{"formula": "RuCoAl₂", "sg": "Fm-3m, #225", "xc": "PBE", "a [Å]": 5.868, "mass density [g/cc]": 7.032, "nearest-neighbor distance averaged over all atoms [Å]": 2.541}